Computed values

Task: estimate the HSE06 result for a v_{O}^0 center in Al5CuO9 (P-3, trigonal) (O-rich).
Answer: energy of formation 1.1 eV

Q: What does r²SCAN+U give for Sr4MgV3O13 (P-1)?
A: The bulk modulus B0 is 55 GPa.

Q: What does r2SCAN give for a (111)-oriented surface of pyrochlore Ge2O7Tl2 (remark: may be polar)?
A: The surface energy γ is 1.2 J/m².

Q: What does HSE06 with spin-orbit coupling where it matters, at 300 K give for TlGeF3 (R3m)?
A: The valence-band DOS effective mass md* from HSE06 is 3.57 m0.

Q: What does r²SCAN+rVV10, against HSE06's band edges give for a Li_{Be} center in BeS2Zn (I-42d, tetragonal)?
A: The acceptor ionisation energy (EA − EV) is 0.51 eV and the ionisation energy of the defect's deepest level with respect to the closer band edge is 0.51 eV.

Q: What does HSE06 give for Ga4Al2O9 (C2/m)?
A: The Nv*K* (electrons, HSE06) is 1, the HSE06 electron effective mass along the lightest direction is 0.31 m0, the HSE06 electron effective mass along the heaviest direction is 0.34 m0, the smallest HSE06-calculated vertical energy difference between the electron band and the next band near the CB edge is 2.69 eV, the assured Fermi surface complexity factor for electrons from HSE06 is 1 and the assured HSE06 electron DOS effective mass is 0.32 m0.

Q: What does r2SCAN give for AcAl21Na2NiO35 (P-1, triclinic)?
A: The largest local moment is 1.63 μB, the μ0M is 0.00 T and the energetic preference for ferromagnetism over the lowest-lying alternative ordering is -2 meV per magnetic atom.

Q: What does r²SCAN+rVV10 give for Se19Ta14Te7 (R3, rhombohedral)?
A: The largest local moment is 0.33 μB, the μ0M is 0.00 T, the Fermi-level spin polarization magnitude is 13 % and the energetic preference for ferromagnetism over the lowest-lying alternative ordering is -8.4 meV per magnetic atom.

Q: What does r2SCAN give for AgBO2 (Cc)?
A: The ΔEf is -1.6 eV/atom.

Q: What does r2SCAN give for MgSnTaS6 (P312)?
A: The density ρ is 4.32 g/cm³, the energy relative to competing phases is 190 meV/atom, the energy of cohesion is 4.17 eV/atom and the electronic density of states at the Fermi level N(EF) is 0.72 per eV per atom.

Task: estimate the r2SCAN result for CsLi11Nb12O24 (P-3, trigonal).
Answer: volume per atom 11 Å³ per atom

Task: estimate the r2SCAN result for Cs2S2Te2Zn3 (Ima2, orthorhombic).
Answer: volume per atom 31 Å³ per atom

Q: What does LDA give for Cu24Al7Sb (Pm-3m)?
A: The modulus of rigidity is 54 GPa and the Young's modulus of elasticity is 145 GPa.

Q: What does r²SCAN+rVV10 give for Dy3Si4Sr (Pmn2_1, orthorhombic)?
A: The modulus of rigidity is 61 GPa and the Young's modulus of elasticity is 146 GPa.

Q: What does r2SCAN give for VS (Cmcm)?
A: The bulk modulus B0 is 98 GPa.

Q: What does r2SCAN give for AuFe5Mn2N7 (R3m, rhombohedral) (remark: the magnetic order is undecided)?
A: The net magnetic moment μ is 0.6 μB per atom.

Q: What does HSE06 give for CsP2S6Sm (P2_1, monoclinic) (remark: 4f levels left out)?
A: The theoretical band gap is 3.7 eV.

Task: estimate the r²SCAN+rVV10 result for a neutral Te vacancy in Ba3HgTe3 (P4/nmm) (Te-rich).
Answer: energy of formation 3.6 eV

Q: What does r2SCAN give for CNbV (P3m1, trigonal)?
A: The net magnetic moment μ is 0.0 μB per atom.

Q: What does r2SCAN give for BaTiSe3 (barium titanium selenide) (Cmc2_1, orthorhombic)?
A: The density ρ is 5.31 g/cm³, the energy of cohesion is 4.62 eV/atom and the electronic density of states at the Fermi level N(EF) is 0.044 per eV per atom.

Task: estimate the HSE06 with spin-orbit coupling result for Al5CuO8 (F-43m, cubic).
Answer: theoretical band gap 2.7 eV

Q: What does HSE06 give for BaLa2O4 (Fd-3m, cubic)?
A: The net magnetic moment μ is 0.0 μB per atom.

Task: estimate the r²SCAN+U result for As2FeO4 (P4_2/mbc, tetragonal).
Answer: theoretical Eg (direct) 2.32 eV

Q: What does r2SCAN give for a (001)-oriented surface of Al2As4CdGe (P-42m, tetragonal)?
A: The surface energy γ is 0.8 J/m².

Q: What does r²SCAN+U give for a (12-1)-oriented surface of Cu3Ge2Nb2O12 (C2/m, monoclinic) (remark: may be polar)?
A: The surface energy γ is 1.3 J/m².

Q: What does r²SCAN+rVV10 give for BCsTe2Zr2 (P-3m1, trigonal)?
A: The ΔEf is -0.9 eV/atom.

Task: estimate the r²SCAN+rVV10 result for Cs2Cu2S4Sn (Fddd, orthorhombic).
Answer: density ρ 4.16 g/cm³, energy relative to competing phases 9 meV/atom and energy of cohesion 3.69 eV/atom

Q: What does RPBE give for a (100)-oriented surface of Au8Ge5P11 (P1, triclinic) (slab: large)?
A: The RPBE adsorption energy of H is -0.48 eV, the RPBE adsorption energy of Cl is -0.39 eV and the difference in energy of adsorption (H minus Cl) at the GGA-RPBE level is -0.09 eV.

Q: What does r2SCAN give for a (001)-oriented surface of Br3SbSr3 (Pmma, orthorhombic)?
A: The surface energy γ is 0.2 J/m².

Task: estimate the HSE06 result for NaSrBO3 (sodium strontium orthoborate) (P2_1/c, monoclinic).
Answer: theoretical band gap 5.7 eV

Q: What does HSE06 give for I5In7Te8 (P1, triclinic)?
A: The theoretical band gap is 1.8 eV.

Task: estimate the r²SCAN+U result for K3MoO5 (I4/mcm).
Answer: density ρ 3.00 g/cm³ and energy relative to competing phases 95 meV/atom